{"compound": "bond-breaking step HCHO* → HCO* + hydrogen adatom on rhodium (111) with a preadsorbed CH2CHCH2 density of 3.0 nm⁻²", "system": "surface cell area 1.01 nm²", "method": "rev-vdW-DF2", "C–H distance in the transition state, breaking bond [Å]": 1.42, "rigid-slab imaginary frequency at the first-order saddle point, given as a positive number [cm^-1]": 490, "net charge on the adsorbate at the saddle point (Bader partitioning) [e]": -0.48, "ZPE(TS) − ZPE(reactant state) [eV]": -0.14}
{"compound": "bond-breaking step CH3CH(CH3)OH* → CH3C(CH3)OH* + hydrogen adatom on molybdenum (110) with a preadsorbed (CH3)3CN density of 2.9 nm⁻²", "system": "surface cell area 1.75 nm²", "method": "rev-vdW-DF2", "C–H distance in the transition state, breaking bond [Å]": 1.54, "rigid-slab imaginary frequency at the first-order saddle point, given as a positive number [cm^-1]": 998, "net charge on the adsorbate at the saddle point (Bader partitioning) [e]": -0.42, "ZPE(TS) − ZPE(reactant state) [eV]": -0.17}